Computed values

[PET-OMAD-S (machine-learned potential)] La2PbS4 (lanthanum lead sulfide) (space group I-42d), (110) plane strained biaxially by -1.6%: atomic volume = 23.2 Å^3/atom